Calculated properties

Task: estimate the LDA result for the (10-10) surface of CoNiSi4 in R-3m (6.5 Å film) (remark: doubtful: it includes the strain energy of another functional's geometry).
Answer: specific surface energy 2.16 J m⁻²

Task: estimate the MACE-MPA-0 (machine-learned potential) result for the (010) surface of PtNiGeSi in #26 (film 17.7 angstroms in thickness).
Answer: specific surface energy 1.45 J m⁻²